First-principles data

ordered Hf0.5Zr0.5GeO4 (I-4m2, #119) by HSE06 -> computed band gap Eg 6.29 eV
BaRuIrAs2 (I-4m2) by OFR2 -> computed band gap Eg 0.00 eV